Computed values

Task: estimate the SG4 result for Ti5Mo3 [No. 25].
Answer: volume per atom 15.9 A^3/atom

Task: estimate the DFT (LDA) result for MgHfAs2(10-10) surface [No. 166] (6.6 Å film).
Answer: work function 4.99 eV

Task: estimate the DFT-HSE06 result for a neutral hafnium-on-vanadium antisite defect in Hf2V3Co [No. 166] (24-atom cell, from the pure elements) (remark: doubtful: it includes the strain energy of another functional's geometry).
Answer: formation energy E_f 1.04 eV

Task: estimate the MACE-MPA-0 (machine-learned potential) result for Hf3Zr3MnSn2 [No. 189].
Answer: GH 45.25 GPa, Hill Young's modulus EH 117.8 GPa, C11 159.4 GPa, C12 69.18 GPa, C13 82.57 GPa and C33 113.4 GPa

Task: estimate the DFT-PBEsol result for the (110) surface of Ti5NbCo4 [P4/mmm] (4.2 Å film).
Answer: work function 4.15 eV

Q: What does vdW-DF3-opt2 give for LaGa2Si2 [P-3m1]?
A: The N(E) within ~0.4 eV of EF is 0.407 states/eV per atom.

Q: What does DFT-PBEsol give for Ba3Al2GeSi(010) surface [No. 44] (12.5 Å film)?
A: The computed band-gap energy is 0.00 eV.

Q: What does r²SCAN+rVV10 give for VCr3(001) surface [No. 63] (6.0 Å film)?
A: The N(E) within ~0.2 eV of EF is 1.191 states/eV per atom.

Task: estimate the DFT-PBEsol result for AgIn12Bi6(0001) surface [No. 148] (9.2 Å film).
Answer: computed band-gap energy 0.00 eV

Task: estimate the HSEsol result for Sc4Ru3Ga(10-10) surface [No. 166] (3.9 Å film) (remark: doubtful: it includes the strain energy of another functional's geometry).
Answer: E_surf 1.96 J m⁻²

Q: What does r²SCAN-L give for Cu5Ge [No. 65] (remark: doubtful: it includes the strain energy of another functional's geometry)?
A: The ΔEf is 0.04 eV per atom.

Q: What does DFT-r2SCAN give for BaPb2Nb2O8 [No. 160]?
A: The ΔEf is -2.50 eV per atom.